Calculated properties

We ran r2SCAN on C54 TiSi2(001) under a thin melt-quenched SiO2 layer deposited with about 4 extra O atoms per nm² (layer of 42 atoms per nm², mean of 2 samples, 157 Å² surface cell, with a the shortest axis and c the longest) (remark: not checked against measurements; a learned potential made the layer; the bare face reconstructs in this cell) and found that its share of surface-reflected electrons that conserve k∥ is 0.27 and its interband share of electron reflection is 0.55. We ran PBE0-D3(BJ)//ωB97X-D3(BJ) on the reactant complex of the gas-phase insertion SiH(N(CH3)2)3 + SiH2 → CH3N(CH3)Si(N(CH3)2)(SiH3)N(CH3)CH3 (multiplicity = 1) (remark: not checked against measurements) and found that its ΔH(298 K) relative to separated reactants is -126.4 kJ/mol. When a single gas-phase pair of neutral Rh and Lu atoms (energies in the center-of-mass system, classical scattering by the repulsive branch of the lowest state identified) is calculated with scalar-relativistic LDA (remark: not checked against measurements), the transport cross-section σtr at E = 100 eV is 4.58 Å², the transport cross-section σtr at E = 300 eV is 3.13 Å², the transport cross-section σtr at E = 1000 eV is 1.88 Å² and the transport cross-section σtr at E = 3000 eV is 1.07 Å². When the gas-phase dissociative ionization e⁻ + MnCp(OH) → Mn(OH) + Cp⁺ + 2 e⁻ is calculated with PBE0-D3(BJ)//ωB97X-D3(BJ) (remark: not checked against measurements), the Eth (thermochemical, 0 K) is 11.43 eV.